Calculated properties

[rev-vdW-DF2 on r²SCAN+rVV10 geometries] single Mn atom on free-standing ML 1T-SnS2 with a top-bottom S vacancy pair at the shortest possible separation (remark: the same calculation in r2SCAN+rVV10 missed its lab check; a lower state that displaces an atom of the sheet isn't counted): energy relative to an adatom on the pristine sheet (at its deepest site) = -0.40 eV
[RPBE on r²SCAN+rVV10 geometries] single Ga atom on freestanding 1H-phase WSe2 monolayer with two Se vacancies on opposite faces at nearest sites (remark: the same calculation in r2SCAN+rVV10 missed its lab check): energy relative to an adatom on the pristine sheet (at its deepest site) = -1.04 eV, energy relative to an adatom on the pristine sheet (at the transition state for passing through) = 1.64 eV